MgPbO3 (space group R3c)
functional: MACE-MPA-0 (machine-learned potential)
volume: 12.5 Å3/atom

YCd$_4$PO$_4$ (space group P4/mmm)
functional: PBE
DOS(E$_F$): 0.015 states/eV per atom
G$_H$: 35.31 GPa
aggregate Young's modulus Y (VRH): 93.31 GPa
stiffness matrix element C11: 149.2 GPa
stiffness matrix element C12: 86.53 GPa
stiffness matrix element C13: 46.77 GPa

InGa2AlSb4 (space group P1)
functional: PBE+D3(BJ)
calculated bandgap energy: 0.00 eV

KYS$_2$ (potassium yttrium sulfide) (space group R$\bar{3}$m), +0.5% uniaxial strain along [11-20]
functional: LAK
remark: doubtful
CBM effective mass: 0.59 m₀